Calculated properties

rhombohedral Ti$_{5}$Ta$_{3}$C$_{4}$ (space group No. 160), neutral Ti vacancy (site 3 of 3), supercell size: 24 atoms, reference: pure elements / HSE06 (remark: doubtful: it includes the strain energy of another functional's geometry) / formation energy E$_{f}$ 4.76 eV
SrBe2P2 (space group I4/mmm), (100) surface, 9.1 Å film / LAK / EA 3.75 eV
monoclinic Au$_{4}$Sn$_{2}$Bi$_{3}$ (space group No. 12), (110) slab, film thickness 7.9 Å / r²SCAN+SOC (remark: doubtful: it includes the strain energy of another functional's geometry) / surface energy per unit area 0.46 J/m^2
orthorhombic MoNi$_{5}$ (space group No. 65) / SCAN+rVV10 / DOS near E$_{F}$ (about ±0.2 eV) 0.867 states/eV per atom
cubic MgNbOsGa (space group No. 216), (110) slab, film thickness 11.0 Å / PBEsol / surface energy per unit area 2.02 J/m^2
trigonal BaAl$_{2}$Ti$_{2}$O$_{8}$ (space group No. 147) / HSE06 / volume per atom 16.4 Å3/atom
BiInNi2O6 (space group R3), neutral In vacancy, 40-atom cell / HSEsol / cell spin magnetic moment 7 μB / maximum site-projected spin moment 1.603 μB
wolframite-type MgWO4 (space group P2/c), Na substituting for Mg, 1 in 4 / r²SCAN+rVV10 / cell spin magnetic moment 1 μB / maximum site-projected spin moment 0.404 μB
rock-salt ZrN, Zr-site Ag, 1 of 27 replaced / r²SCAN / substitutional energy 4.96 eV
NbReS2Te2 (space group Imm2), (110) surface, 15.3 Å film / PET-MAD-S 1.6 (machine-learned potential) / surface energy per unit area 0.51 J/m^2
orthorhombic Ca$_{3}$InN$_{3}$ (space group No. 63) / HSE06 / a-axis lattice constant 9.152 Å / cell length b 10.42 Å / c lattice constant 5.026 Å / crystallographic density D$_{x}$ 3.838 g/cm^3 / mean nearest-neighbor separation 2.194 Å / closest atom–atom distance 2.083 Å
epsilon-HFeO2 (space group Pmn21), (100) surface, 8.3 Å film / PBEsol (remark: doubtful) / ionization potential (IP) 5.57 eV
MnIrCoAl (space group F-43m), neutral Al vacancy, 32-atom cell / PBEsol / DOS near E$_{F}$ (about ±0.4 eV) 0.749 states/eV per atom / spin polarization near E$_{F}$ 70.48 % / cell spin magnetic moment 29.27 μB / maximum site-projected spin moment 2.965 μB
monoclinic ScAu$_{5}$ (space group No. 12), (010) slab, film thickness 6.1 Å / r²SCAN / calculated band gap E$_{g}$ 0.00 eV
rhombohedral Ti$_{7}$C$_{2}$N$_{5}$ (space group No. 166), N-site O (site 2 of 3), 6.67% O doping / MS-B86bl / DOS near E$_{F}$ (about ±0.4 eV) 0.333 states/eV per atom
tetragonal Y$_{2}$ZrAs$_{3}$ (space group No. 139) / PBEsol / lowest optical-branch frequency at the BZ center (negative for an imaginary mode) 81.39 cm⁻¹
trigonal BaTa$_{2}$O$_{6}$ (space group No. 162) / PBEsol / volume per atom 15.4 Å3/atom
tetragonal Cs$_{2}$NiCl$_{5}$ (space group No. 107) / Hartree-Fock / maximum site-projected spin moment 1.743 μB
tetragonal Ta$_{3}$Cr (space group No. 123), neutral Ta vacancy (13-fold site), 32-site supercell / HSE06 / DOS near E$_{F}$ (about ±0.4 eV) 0.825 states/eV per atom
monoclinic ordered W$_{0.25}$Mo$_{0.75}$S$_{0.5}$Se$_{1.5}$ (space group No. 6), neutral Se vacancy (site 1 of 6), 24-site supercell / HISS+SOC / calculated max. energy gap near E$_{F}$ 0.655 eV / calculated energy of the lowest unoccupied state relative to the highest occupied state 0.655 eV
tetragonal ScTi$_{4}$Ir$_{5}$ (space group No. 123), (110) slab, film thickness 8.3 Å / PBEsol / work function 4.35 eV
monoclinic ordered Mg$_{0.5}$Hg$_{0.5}$O (space group No. 15), (001) slab, film thickness 5.3 Å / HSE06 / mean nearest-neighbor separation 1.988 Å / z$_{max}$ − z$_{min}$ of the slab's atomic positions 3.175 Å / closest atom–atom distance 1.974 Å
trigonal Mg$_{2}$SiO$_{4}$ (space group No. 164), Mg-site Pd (site 1 of 2), 1 of 8 replaced / r²SCAN / calculated energy of the lowest unoccupied state relative to the highest occupied state 1.445 eV
triclinic Na$_{2}$BSO$_{4}$F$_{3}$ (space group No. 2), O-site N (site 2 of 4), 12.5% N doping / HISS (remark: doubtful) / calculated max. energy gap near E$_{F}$ 4.319 eV
orthorhombic ordered In$_{0.2}$Ga$_{0.6}$Al$_{0.2}$P (space group No. 44), (100) slab, film thickness 7.8 Å / PET-MAD-S 1.6 (machine-learned potential) / surface energy per unit area 0.85 J/m^2
orthorhombic Sr$_{2}$MnCu$_{3}$Ge$_{4}$ (space group No. 21), Sr-site Ta, 1 of 6 replaced / r²SCAN (remark: doubtful) / cell spin magnetic moment 9.865 μB
tetragonal SrLa$_{2}$Ag (space group No. 99), neutral Sr vacancy, supercell size: 32 atoms, reference: pure elements / r²SCAN / formation energy E$_{f}$ 1.17 eV
tetragonal CaIr$_{2}$GaSi (space group No. 129), (100) slab, film thickness 4.1 Å / PBEsol / surface energy per unit area 1.62 J/m^2
tetragonal ScHfCoZn (space group No. 99) / PBEsol / bulk modulus K 116 GPa
orthorhombic TaRh (space group No. 51) / HSE06 / calculated band gap E$_{g}$ 0.00 eV; vs expt.: TaRh (phase not stated): band gap 0 eV (a metal, no gap)
CaH2O2 (space group P-3m1) / HSE06 / calculated max. energy gap near E$_{F}$ 6.034 eV / calculated energy of the lowest unoccupied state relative to the highest occupied state 6.034 eV
trigonal GeI$_{2}$ (space group No. 164), 2D sheet, 4L / LDA / EA 3.89 eV